| compound | space group | system | functional | result | lab value |
|---|---|---|---|---|---|
| ScGa2AlO6 | No. 146 | - | DFT-PBE | unit cell dimension a 5.076 angstrom; lattice parameter c 13.77 angstrom | - |
| In2Ga2As3Sb | No. 160 | Sn substitutional on Ga (next to 3 As and 1 Sb), doped with 25% tin | DFT-PBE | unit cell dimension a 4.379 angstrom; lattice parameter c 42.71 angstrom; mean dopant-site bond length (CN = 4) 2.767 angstrom; relative variation of the volume per atom 4.481 % | - |
| ordered Bi2S1.5Se1.5 | No. 6 | - | rVV10 | unit cell dimension a 11.48 angstrom; lattice constant b 4.134 angstrom; lattice parameter c 11.71 angstrom; density ρ 6.987 g/cc; mean nearest-neighbour distance 2.774 angstrom; cell angle beta (conventional cell) 90.13 ° | - |
| rock-salt PbTe | No. 225 | - | DFT-PBEsol | unit cell dimension a 6.439 angstrom | a = 6.45 Å (cubic NaCl type, 300 K) |